r2SCAN meta-GGA predicts that InNa₃Rb₂O₄ (#58) has a theoretical minimum direct band gap of 2.59 eV.
r2SCAN meta-GGA gives AgTi₂C (#194) a m(Ti) of 0.11 μB and a m(Ag) of 0.04 μB.
r2SCAN meta-GGA gives Ba2PdIn4Ga3 (P-4m2) a formation energy of -0.53 eV/atom.
r2SCAN meta-GGA gives Zn₇Rh₃ (#12) a formation energy of -0.40 eV/atom.
HSE06 hybrid DFT predicts that InYGe (#63) has a theoretical band gap Eg of 0.00 eV.
r2SCAN meta-GGA predicts that Fe2Ni5Rh4 (C2/m) has a per-atom electron population of the occupied Fe(3d) states of 6.5, a band center ε_3d − EF of occupied Fe states of -3.47 eV, a per-atom electron population of the occupied Ni(3d) states of 8.8, a band center ε_3d − EF of occupied Ni states of -2.25 eV, a per-atom electron population of the occupied Rh(4d) states of 8.3 and a band center ε_4d − EF of occupied Rh states of -2.99 eV.
r²SCAN+U+rVV10 predicts that NbTiI₆ (#12) has an n-type DOS effective mass of 1.9 m_0, an effective density of states at the conduction band edge at 300 K of 6.5e+19 cm⁻³, an E(next same-spin CB) − E(lowest CB) of 0.00 eV, an energy distance to the bottom of the conduction band of opposite spin of 0.29 eV, a hole mass of 0.90 m_0 and a m*_DOS,h of 2.0 m_0.
r²SCAN+rVV10 gives NpPbLi₂Br₈ (#2) an n-type DOS effective mass of 11 m_0, an effective density of states at the conduction band edge at 300 K of 8.9e+20 cm⁻³, an E(next same-spin CB) − E(lowest CB) of 0.00 eV, an energy distance to the bottom of the conduction band of opposite spin of 0.60 eV, a hole mass of 1.6 m_0 and a m*_DOS,h of 1.5 m_0.
r2SCAN meta-GGA predicts that CuSn(SO4)2 (P-1) has an electron band mass of 20.00 m_0.
r²SCAN shifted to the HSE06 gap gives Ca2Pb3(AsO4)3Cl (P63/m) a RI at 589 nm (polarization ⊥ c) of 2.00 and an index of refraction for c-polarized light (589 nm) of 2.02. Experimentally, Ca2Pb3(AsO4)3Cl (P63/m) has a refractive index of 2.03 (hedyphane, single crystal, at 589 nm, in the basal plane, natural Sr-bearing sample) and a refractive index of 2.01 (hedyphane, single crystal, at 589 nm, along c, natural Sr-bearing sample).
r2SCAN meta-GGA gives PdW₂Ta₃ (#123) a DOS at the Fermi level (SOC included) of 0.79 per eV per atom.
HSE06 hybrid DFT predicts that Pu₂CeCs₃Se₆ (#12) has a theoretical minimum direct band gap of 2.32 eV.
r2SCAN meta-GGA gives KRb₃As₂O₅ (#8) a formation energy of -1.70 eV/atom.
r2SCAN meta-GGA predicts that Pt₂Ca₂Ba (#139) has an average net Bader charge per Ba atom of 1.22 e, an average net Bader charge per Ca atom of 1.25 e and an average net Bader charge per Pt atom of -1.86 e.
r2SCAN meta-GGA gives MoNb₄Ta₄ (#139) a DOS at the Fermi level (SOC included) of 1.16 per eV per atom.
r²SCAN shifted to the HSE06 gap gives Nb₃CuRbCl₉ (#2) an index of refraction at 589 nm along a principal axis tilted 39° from b of 1.55, a refractive index (589 nm, 39° from c) of 1.63 and an index of refraction at 589 nm along a principal axis tilted 52° from b of 1.72.
r²SCAN+rVV10 gives C₁₈H₃₂N₈O₆PtS₄ (#2) a per-atom electron population of the occupied C(2p) states of 2.5, a DOS-weighted average of E − E_VBM over occupied C 2p states of -5.88 eV, a per-atom electron population of the occupied O(2p) states of 4.6, a DOS-weighted average of E − E_VBM over occupied O 2p states of -3.83 eV, a per-atom electron population of the occupied S(3p) states of 4.3 and a DOS-weighted average of E − E_VBM over occupied S 3p states of -2.60 eV.
r²SCAN+rVV10 gives Re₂K₃OBr₁₀ (#97) a closest Re–O contact distance of 1.82 Å, a closest Re–Br contact distance of 2.51 Å and a closest K–Br contact distance of 3.29 Å.
r2SCAN meta-GGA gives Pt₂NiLa₄ (#12) an average net Bader charge per La atom of 1.15 e, an average net Bader charge per Ni atom of -0.99 e and an average net Bader charge per Pt atom of -1.80 e.
r²SCAN+rVV10 predicts that Bi₄In₆Ba (#187) has a 5d-projected local density of states at the Fermi level per eV per barium atom of 0.24, a 5s-projected local density of states at the Fermi level per eV per indium atom of 0.13, a 5p-projected local density of states at the Fermi level per eV per indium atom of 0.17, a 6s-projected local density of states at the Fermi level per eV per bismuth atom of 0.035 and a 6p-projected local density of states at the Fermi level per eV per bismuth atom of 0.31.
r2SCAN meta-GGA gives AlMoCo₂ (#123) a 3d-projected local density of states at the Fermi level per eV per cobalt atom of 0.30, a 4d-projected local density of states at the Fermi level per eV per molybdenum atom of 0.50 and a 3p-projected local density of states at the Fermi level per eV per aluminum atom of 0.080.
r2SCAN meta-GGA predicts that Ga₆Fe₆Sc (#71) has a 44 component of the elastic stiffness tensor in Voigt notation of 49.8 GPa, a 55 component of the elastic stiffness tensor in Voigt notation of 81.1 GPa and a 66 component of the elastic stiffness tensor in Voigt notation of 54.2 GPa.
HSE06 hybrid DFT predicts that BaMnO2Br (Cmcm) has a theoretical band gap Eg of 4.74 eV.
r2SCAN meta-GGA predicts that Sc3MnPd12 (P4/mmm) has a formation energy of -0.73 eV/atom.
r2SCAN meta-GGA predicts that ZrSi2-type hafnium digermanide has an imaginary part of the interband dielectric function at 3 eV of 21 and an imaginary part of the interband dielectric function at 5 eV of 14.
r²SCAN with spin–orbit coupling predicts that Zn₂NBr (#33) has a valence-band spin splitting Δv of 0.00 meV and a spin-splitting energy ΔE (CB) of 0.00 meV.
r2SCAN meta-GGA gives Al₃V₁₃ (#38) a per-atom electron population of the occupied V(3d) states of 4.0, a band center ε_3d − EF of occupied V states of -1.56 eV, a per-atom electron population of the occupied Al(3p) states of 2.6 and a band center ε_3p − EF of occupied Al states of -3.04 eV.
r²SCAN+rVV10 predicts that Nb₃FeSe₁₀ (#6) has a Vzz at the Fe nucleus of -5.74 ×10²¹ V/m² and an electric field gradient asymmetry η at the iron nucleus of 0.57.
r²SCAN+rVV10 gives Au2GaAlSe4 (I-4) an n-type DOS effective mass of 0.049 m_0, an effective density of states at the conduction band edge at 300 K of 2.7e+17 cm⁻³, an energy separation to the next conduction band of 2.15 eV, a hole mass of 0.40 m_0, a m*_DOS,h of 0.58 m_0 and a 300 K effective density of valence-band states NV of 1.1e+19 cm⁻³.
r2SCAN meta-GGA gives CuPt₂Nb (#139) an unscreened Drude plasma frequency ħω_p of 3.18 eV, a minimum principal-axis bare plasma energy ħω_p,min of 3.04 eV, a lowest plasmon energy ħω_pl of 13.26 eV, a solar absorptance αs (opaque) of 45 %, a fraction of daylight transmitted by a 10-nm-thick film of 17 % and a spectral extent of optical hyperbolicity of 0.00 eV.
r2SCAN meta-GGA gives AmGeF₇ (#4) a volume of 14.4 Å3/atom.
r²SCAN+rVV10 predicts that MgN₂I₂ (#12) has a conduction-band effective mass along a of 0.40 m_0, an effective electron mass in the b direction of 0.55 m_0 and an effective electron mass along c* of 1.9 m_0.